Computed values

A sheet of SnPtSe2S2 (biaxially strained in plane by +4.5%) was studied in GGA-PBEsol, where its E_vac − E_VBM equals 5.77 eV.